Task: estimate the HISS result for a H–Ti defect pair (H(i)–Ti(Hf)) in monoclinic HfO2 (spin magnetic moments of 0 and 1 μB in charge states +1 and 0, respectively, metastable in charge state +1) (remark: the host also self-traps holes; such values missed their lab check).
Answer: vertical transition energy for radiative hole capture, initial charge state 0 2.33 eV and Franck-Condon photoionization energy for hole release from charge +1 4.61 eV

Task: estimate the DFT (r2SCAN) result for a vacancy–O defect pair (V(C)–O(C)) in 4H-SiC (on a hexagonal C lattice site and a quasi-cubic C lattice site, respectively, total spin moment 1 μB in the +1 charge state and 0 μB in the 0 charge state) (remark: such energies were too low in their lab check).
Answer: photon energy of vertical emission on electron capture at charge +1, if radiative 0.78 eV, vertical photoionization energy for electron emission from charge state 0 1.74 eV, vertical transition energy for radiative hole capture, initial charge state 0 0.87 eV and Franck-Condon photoionization energy for hole release from charge +1 1.83 eV